First-principles data

[MACE-MPA-0 (machine-learned potential)] hexagonal LiVI3 (P63/mmc, hexagonal) (remark: not the ground state): volume = 38.5 Å³ per atom
[HSE] tetragonal Ba2CoAgC (P4/mmm, tetragonal), pressurized to 1.5 GPa: volume = 24.3 Å³ per atom
[r2SCAN+D3(BJ)] monoclinic V4C2AsP3 (Pm, monoclinic) (remark: doubtful: the cell is unstable against strain in DFT): bulk modulus = 189 GPa
[SevenNet-l3i5 (machine-learned potential)] tetragonal Y2SbO2 (I4/mmm, tetragonal): formation energy = -2.69 eV per atom
[SCAN+rVV10] tetragonal LiLuS2 (I41/amd, tetragonal): volume = 18.9 Å³ per atom
[r²SCAN] orthorhombic RbO2Cl (Cmcm, orthorhombic), (001)-plane biaxial strain: -0.5%: lattice constant a = 6.318 Å, lattice constant b = 6.429 Å, lattice constant c = 7.843 Å, density = 3.188 g/cm³, mean distance to the nearest neighbour = 1.916 Å, shortest distance from O to its first shell of neighbours = 1.573 Å
[r2SCAN+rVV10] MnSeF (P3m1): density of states within about 0.2 eV of the Fermi level = 0.324 states/eV per atom, mean Fermi velocity = 3.210 10⁵ m/s, spin polarisation near the Fermi level = 99.99 %, largest spin moment on one atom = 3.991 μB
[rVV10] hexagonal NbMo3Se8 (P-6m2, hexagonal): formation energy = -0.64 eV per atom
[GGA-PBEsol] tetragonal Zr2AuZn (I4/mmm, tetragonal): phonon-limited resistivity at 300 K = 24.7 μΩ cm
[HSE] rhombohedral K2RbYI6 (R3, rhombohedral): calculated smallest direct gap = 4.688 eV
[LAK] tetragonal BeOsSn (I4mm, tetragonal): calculated band gap = 0.31 eV
[r²SCAN] cubic Hf2MoPd (Fm-3m, cubic): phonon-limited resistivity at 300 K = 11.2 μΩ cm